1. KSr2YPtZn3 (P-6m2): r2SCAN+rVV10 elongation of the equilibrium shape 1, flatness of the equilibrium shape 2.88, share of the equilibrium shape on its main form of face 57 %, mean surface energy of the equilibrium shape 0.46 J/m², formation energy of a 5 nm particle -0.293 eV per atom, sphericity of the equilibrium shape 0.77
2. monoclinic vanadium(V) oxide (V2O5) (P21/m, no. 11): r2SCAN+rVV10 exfoliation energy 16.6 meV/Å²
3. orthorhombic Sc2Zr3MoN6 (Cmmm, no. 65): PBEsol density 6.71 g/cm³, energy above competing phases 62 meV/atom, states at Fermi level 0.40 per eV per atom
4. tetragonal ScRu4Ga4 (I4mm, no. 107): r2SCAN density 9.37 g/cm³, cohesive energy 4.92 eV/atom, states at Fermi level 0.528 per eV per atom
5. tetragonal Pd2AuCd (P4/mmm, no. 123): r2SCAN net moment 0.00 μB/atom
6. rhombohedral MgTi3C2N2 (R-3m, no. 166), (01-18) face: r2SCAN surface energy 1.48 J/m2
7. Co2CrAl (Fm-3m): r2SCAN largest atomic moment 1.53 μB, magnetisation 0.77 T, size of the spin polarisation at Fermi level 97 %, lead of parallel spins over the best other order 33 meV per magnetic atom; vs expt.: saturation moment per atom 0.325 μB (approximate value, sample possibly site-disordered)
8. GaAsO4 (P21/c): r2SCAN+rVV10 energy of formation -1.71 eV/atom; vs expt.: GaAsO4 (P3121): formation enthalpy -240.6 kcal/mol (298 K)